- S on As's site with added H near the interface of Al2O3 on As-terminated In0.5Ga0.5As(001), interface 1 (Al₂O₃ on the upper As-terminated In₀.₅Ga₀.₅As(001) face), 4.0 Å into the In₀.₅Ga₀.₅As: r2SCAN meta-GGA (remark: one site in one model; one charge is only metastable; the same calculation in HSE06 missed its lab check) (+1/0) charge transition level above the VBM of In₀.₅Ga₀.₅As -0.58 eV